Computed values

[r²SCAN] PbMg3SeTe3 (Pmm2): lowest zone-center optical phonon frequency (negative if imaginary) = 30.89 cm⁻¹, average ε∞ = 5.658, directionally averaged long-wavelength refractive index = 2.379
[HSE06] Ga2B3As3Sb2 (Imm2): volume per atom = 19 A^3/atom